Within PET-OMAD-S (machine-learned potential), tetragonal ordered PbSe0.25S0.25Te0.5 (P4/mmm, #123) (shear strain of +4.5% between the [001] and [110] directions) is found to have an energy relative to the unstrained cell of 1.842 meV/atom and a shear stress of 0.435 GPa.